Simulation summary

With r2SCAN-D4//ωB97X-D3(BJ), we obtain for gaseous AlHI2 (name: hydridodiiodoaluminium) (remark: not checked against measurements) a vertical electron affinity of 0.54 eV, an adiabatic electron affinity of 1.49 eV and an anion vertical detachment energy of 2.35 eV.
With ωB97M-V//ωB97X-D3(BJ), we obtain for gaseous Mo(CO)5(OH2) (name: aquapentacarbonylmolybdenum) (remark: not checked against measurements) a vertical electron affinity of 0.70 eV, an adiabatic electron affinity (the anion is in loosely held pieces) of 1.30 eV and an anion vertical detachment energy (the anion is in loosely held pieces) of 2.38 eV.
Calculations on gaseous NiO (name: nickel monoxide) with ωB97M-V//ωB97X-D3(BJ) (remark: not checked against measurements) yield a vertical electron affinity of 1.35 eV.
With r2SCAN-D4//ωB97X-D3(BJ), we obtain for gaseous CClBr3 (name: tribromochloromethane) (remark: not checked against measurements) a vertical electron affinity of 0.87 eV, an adiabatic electron affinity of 1.80 eV and an anion vertical detachment energy of 2.85 eV.
Calculations on gaseous As2 (name: diarsenic) with r2SCAN-D4//ωB97X-D3(BJ) (remark: not checked against measurements) yield a vertical electron affinity of 0.81 eV, an adiabatic electron affinity of 0.98 eV and an anion vertical detachment energy of 1.02 eV.
With PBE0-D3(BJ)//ωB97X-D3(BJ), we obtain for gaseous PdI2 (name: palladium diiodide) (remark: not checked against measurements; probably a little low, as the bonds to iodine come out too short) a vertical electron affinity of 2.48 eV and an anion vertical detachment energy of 3.95 eV.
With ωB97M-V//ωB97X-D3(BJ), we obtain for gaseous NMe2 (name: dimethylaminyl radical) (remark: not checked against measurements) a vertical electron affinity of 0.27 eV and an anion vertical detachment energy of 0.53 eV.
Calculations on gaseous La(iPrCp)2 (name: bis(isopropylcyclopentadienyl)lanthanum) with PBE0-D3(BJ)//ωB97X-D3(BJ) (remark: not checked against measurements; not a one-electron transition, so may not be a spectrum's first strong band) yield a vertical electron affinity of 0.35 eV.
Calculations on gaseous LuCl (name: lutetium monochloride) with ωB97M-V//ωB97X-D3(BJ) (remark: not checked against measurements; includes a large, rough spin-orbit shift) yield a vertical electron affinity of 0.16 eV.
Calculations on gaseous GeFI3 (name: fluorotriiodogermane) with PBE0-D3(BJ)//ωB97X-D3(BJ) (remark: not checked against measurements; probably a little low, as the bonds to iodine come out too short) yield a vertical electron affinity of 1.56 eV and an anion vertical detachment energy of 3.15 eV.
With PBE0-D3(BJ)//ωB97X-D3(BJ), we obtain for gaseous n-C3F7I (name: heptafluoro-1-iodopropane) (remark: not checked against measurements) a vertical electron affinity of 0.23 eV, an adiabatic electron affinity of 1.54 eV and an anion vertical detachment energy of 2.90 eV.
Calculations on gaseous CBrI (name: bromoiodomethylene) with r2SCAN-D4//ωB97X-D3(BJ) (remark: not checked against measurements) yield a vertical electron affinity of 1.85 eV, an adiabatic electron affinity of 2.24 eV and an anion vertical detachment energy of 2.38 eV.